Computed values

Compound	Space group	Case	Method	Volume [A^3/atom]
V2InC	P63/mmc	-1.5% biaxial strain in the (0001) plane	DFT (PBEsol)	12.7
Pb2BiTaO6	#123	-	DFT (PBE)	15.7